Task: estimate the HSE06+D3(BJ) result for monoclinic C10H8N2 (space group P21/c).
Answer: electron effective mass 4.04 m_e